First-principles data

PBEsol on HSE06 geometries run on monoclinic zirconium dioxide (P21/c), La_{Zr}–Y_{Zr}, charge -1, spin 1/2, about C1 symmetry, nucleus: Zr with 7 O at 2.05 to 2.25 Å, 3.07 Å from the atom with the most spin (remark: this charge is never the stable one; the isotropic part is numerically unsure by about 3 MHz; the isotropic part lacks core polarization) finished: isotropic hyperfine parameter a for zirconium-91 = 3.80 MHz
HSE06 run on HfZrO4 (Pc), N on O's site next to Y on Zr's site, polar orthorhombic phase, Hf and Zr in alternate (001) planes, charge +1, spin 1/2, on the O site with 2 Hf and 1 Zr at a mean 2.11 Å, about C1 symmetry, nucleus: Zr with 7 O at 1.99 to 2.26 Å, 2.99 Å from the atom with the most spin (remark: the isotropic part is numerically unsure by about 3 MHz; the isotropic part lacks core polarization) finished: isotropic hyperfine parameter a for zirconium-91 = -5.74 MHz
HSE06 run on cubic yttria (Ia-3), Zr_{Y}–V_{O}, charge 0, spin 1/2, on the Y site with 6 O at a mean 2.28 Å, about C1 symmetry, nucleus: Zr with 5 O at 2.08 to 2.32 Å, part of the defect and with the most spin (remark: the isotropic part is numerically unsure by about 3 MHz; the isotropic part lacks core polarization) finished: isotropic hyperfine parameter a for zirconium-91 = -23.3 MHz
PBEsol on HSE06 geometries run on zirconium orthosilicate (I41/amd), F_{O}–V_{Si}, charge 0, spin 1/2, about Cs symmetry, nucleus: Zr with 8 O at 2.14 to 2.20 Å, 2.16 Å from the atom with the most spin (remark: the isotropic part is numerically unsure by about 3 MHz; the isotropic part lacks core polarization) finished: isotropic hyperfine parameter a for zirconium-91 = 5.30 MHz
r2SCAN on HSE06 geometries run on monoclinic hafnia (P21/c), Ti_{Hf}–Zr_{Hf}, charge +1, spin 1/2, about C1 symmetry, nucleus: Zr with 7 O at 2.03 to 2.24 Å, part of the defect, 2.24 Å from the atom with the most spin (remark: hardly checked against measurements for such a metal; the isotropic part is numerically unsure by about 3 MHz; the isotropic part lacks core polarization; in a test radical the isotropic part was over 25% off the all-electron value) finished: isotropic hyperfine parameter a for zirconium-91 = 7.26 MHz
HSE06 run on wurtzite AlN (P63mc), O on N's site next to Zr on Al's site, charge 0, spin 1, about Cs symmetry, nucleus: Zr with 4 N at 2.10 to 2.69 Å and 1 O at 2.21 Å, part of the defect and with the most spin (remark: hardly checked against measurements for such a metal; the ground state is unsure; much of the isotropic part may be the PAW potential's error; the isotropic part is numerically unsure by about 3 MHz; the orbital term is left out, and may be large; the isotropic part lacks core polarization) finished: isotropic hyperfine parameter a for zirconium-91 = 48.4 MHz
HSE06 run on hexagonal lanthana (P-3m1), Al_{La}–Zr_{La}, charge 0, spin 1/2, about Cs symmetry, nucleus: Zr with 5 O at 2.05 to 2.34 Å and 1 Al at 3.12 Å, part of the defect and with the most spin (remark: hardly checked against measurements for such a metal; this charge is never the stable one; much of the isotropic part may be the PAW potential's error; the isotropic part is numerically unsure by about 3 MHz; the orbital term is left out, and may be large; the isotropic part lacks core polarization) finished: isotropic hyperfine parameter a for zirconium-91 = -151 MHz